Simulation summary

Q: What does LDA give for anatase TiO2 with 1 Ca for Ti and 2 Ta for Ti in 16 formula units (lowest arrangement found, stress-free, space group P1, the ideal anatase cell's axes a ≤ b) (remark: the same calculation in PBEsol on the r2SCAN+rVV10 structure missed its lab check)?
A: The optical permittivity along a is 6.43, the optical permittivity along b is 6.39 and the optical permittivity along c is 5.83.

Q: What does RPBE give for O vacancy near the amorphous Al2O3/amorphous InGaZnO4 interface (5.1 Å into the amorphous Al2O3 from interface 1, total charge 0, reaction: the O vacancy + H2 → 2 H on its cations) (remark: one path at one site in one model; not checked against measurements)?
A: The energy of the final state relative to the neutral site alone and H2 in the gas is 0.76 eV.

Q: What does optB88-vdW//rev-vdW-DF2 give for AlH2(acac) adsorbed on Al/Co-terminated CoAl(110) (acac: acetylacetonate) (remark: the same calculation in rev-vdW-DF2 missed its lab check; some starts fell apart, so it may be short-lived)?
A: The adsorption energy (negative if bound) is -3.37 eV and the formation energy (against Al(s), CH4(g), H2O(g) and H2(g)) is 0.52 eV.

Q: What does RPBE//rev-vdW-DF2 give for the dissociation of adsorbed BHCl2 into adsorbed BCl2 and H on Ir(111) (remark: the saddle is mainly another motion than the bond's breaking)?
A: The activation barrier from the adsorbed reactant is 0.19 eV and the energy of the transition state relative to the gas-phase reactant is 0.03 eV.

Q: What does r2SCAN give for an O atom (bonded to 1 In and 2 Ga at 1.89 to 2.11 Å) in amorphous In-Ga-O with In:Ga = 1:2 (defect-free, quenched sample 1) (remark: such values missed their lab check; a learned potential made the glass)?
A: The quadrupole coupling C_Q of ¹⁷O is 4.57 MHz and the field-gradient asymmetry η is 0.81.

Q: What does r2SCAN ΔSCF on r2SCAN+rVV10 geometries give for a surface Mo atom (bonded to 10 Mo, and to O of the adsorbate; 0.2 Å above the adsorbate-free surface's top heavy atom; one of 3 alike) beside intact adsorbed Hf(OMe)4 on bare Mo(110) (coverage 0.89 per nm²) (remark: its lab check passed, but had no case like this)?
A: The core-level Mo 3d5/2 binding energy (from the Fermi level, calibrated to one measured line) is 227.99 eV, the core-level Mo 3d5/2 binding-energy shift (relative to the substrate's own line) is 0.09 eV, the initial-state part of the Mo 3d5/2 shift (relative to the substrate's own line) is 0.25 eV and the final-state (screening) part of the Mo 3d5/2 shift (relative to the substrate's own line) is -0.16 eV.

Task: estimate the PBEsol ΔSCF on r2SCAN+rVV10 geometries result for a surface Hf atom (bonded to 6 O, and to F of the adsorbate; 3.3 Å below the adsorbate-free surface's top heavy atom; one of 2 alike) beside reacted F2 (split into 2 × F (on Hf)) on a-HfO2 with OH coverage of 6.7 nm⁻² (coverage 0.84 per nm²) (remark: its lab check passed, but had no case like this; one small patch, and a learned potential made the glass; other products may be lower; less sure for a transition metal in a compound).
Answer: core-level Hf 4f7/2 binding-energy shift (relative to the substrate's own line) 0.28 eV

Q: What does r2SCAN ΔSCF on r2SCAN+rVV10 geometries give for a C atom (in C4H11NSi; bonded to 3 H and C; one of 2 alike) of the adsorbed product of the step N-SiH2(NEt2)* + H → N-SiH2(NEtCHMe)* + H2 (earlier: SiH2(NEt2)2 binds at N-H and loses NEt2 as HNEt2) on β-Si3N4 (0001) facet functionalized with NH2 at 6.0/nm² and NH at 6.0/nm² (coverage 0.67 per nm²) (remark: not checked against measurements; the product may have lower forms)?
A: The core-level C 1s binding-energy shift (relative to C bonded to 3 H and C in gaseous SiH2(NEt2)2) is -0.86 eV, the initial-state part of the C 1s shift (relative to C bonded to 3 H and C in gaseous SiH2(NEt2)2) is -0.20 eV and the final-state (screening) part of the C 1s shift (relative to C bonded to 3 H and C in gaseous SiH2(NEt2)2) is -0.66 eV.

Q: What does r2SCAN on r2SCAN+rVV10 geometries give for the reaction Si-H + HF → Si-F + H2 of one molecule with one Si-H bond in hydrogenated amorphous silicon, with 10% H (modelled as H12Si108) (lowest found in a search over such bonds) (remark: the same calculation in r2SCAN+rVV10 missed its lab check on reaction energies; a learned potential made the glass; some cells of the glass have a lower form)?
A: The reaction energy (from the free gas and the empty glass, with the by-product removed to the gas, negative if favourable) is -1.12 eV.

Task: estimate the ωB97M-V//ωB97X-D3(BJ) result for the gas-phase DI process e⁻ + CoCl2(AsH3) → 2e⁻ + CoCl2⁺ + AsH3 (remark: not checked against measurements).
Answer: thermochemical threshold energy at 0 K 11.32 eV

Task: estimate the optB88-vdW//rev-vdW-DF2 result for the elementary step RhH(PF3)* → RhH* + PF3* on Si-terminated RhSi(011) in the MnP structure (b < a < c setting) (remark: this method puts whole depositions too far uphill).
Answer: reaction energy (each species adsorbed separately) 0.70 eV

Task: estimate the rev-vdW-DF2 result for the reaction Me-amd* → CH3NC(CH3)NCH2* + H* on Al/Ni-terminated NiAl(110) (Me-amd: N,N'-dimethylacetamidinate) (remark: this method missed its lab check).
Answer: activation barrier from the adsorbed reactant 1.07 eV

Task: estimate the LDA result for Mn substituting for Ru at the Σ3 (112)[1-10] symmetric tilt grain boundary in CsCl-type RuAl (2.29 solute atoms per nm²).
Answer: magnetic moment of the Mn solute 2.87 μB

Q: What does LDA give for perovskite SrTiO3 with 1 Ca for Ti and 1 O vacancy in 4 formula units (lowest arrangement found, stress-free, space group Cm, pseudocubic axes a ≤ b ≤ c, single domain at 0 K and fixed strain) (remark: the same calculation in r2SCAN+rVV10 missed its lab check; the perovskite cell is partly reconstructed; the cell is polar, so this may be a frozen ferroelectric's response; omits the quantum motion that keeps real SrTiO3 non-polar)?
A: The mean static permittivity is 34.8, the static permittivity along a is 39.4, the static permittivity along b is 48.8 and the static permittivity along c is 16.1.

Task: estimate the r2SCAN-D4/SMD//B3LYP-D4 result for the H3PO4-facilitated splitting of the Si–N linkage of Si(NH2)2F-NHSiH3 (a molecular model of silicon nitride) by water in aqueous media (3 further explicit waters, etchant at 1 mol/L, associative path) (remark: this method missed its lab check).
Answer: Gibbs energy of the sixth intermediate relative to the separated reactants (adduct, 25 °C) -48.2 kJ/mol, Gibbs energy of the seventh transition state relative to the separated reactants (2 H transfers, 25 °C) -45.8 kJ/mol, Gibbs energy of the seventh intermediate relative to the separated reactants (adduct, 25 °C) -84.9 kJ/mol, Gibbs energy of the eighth transition state relative to the separated reactants (Si-N breaks, 25 °C) -50.9 kJ/mol and Gibbs energy of the product complex relative to the separated reactants (25 °C) -100.3 kJ/mol

Task: estimate the HSE06-D3(BJ)//r2SCAN+rVV10 result for the reaction GeH3* + H* → GeH2* + H2(g) (elimination from an adsorbed fragment; the group's H leaves with the other site's H, and its Ge atom bonds to that site) at the two atoms of one dimer (Si-GeH3 and Si-H) on otherwise H-terminated Si(001)-(2×1) (2.36 nm² cell) (remark: not checked against measurements).
Answer: reaction energy (to the separated products) 1.35 eV, reaction energy (to the adsorbed products, before desorption) 1.26 eV and desorption energy of the gaseous product 0.09 eV